Compound, Symmetry, Method, ΔE_mix vs. P63/mmc Hf and P63/mmc Ti [meV atom⁻¹]
HfTi3, Imm2, PET-MAD-S 1.6 (machine-learned potential), 38.88